When Ca₇Be (P6̄m2) is calculated with mBEEF (remark: doubtful: it includes the strain energy of another functional's geometry), the ΔE_mix vs. P63/mmc Be and P63/mmc Ca is 277.4 meV/atom.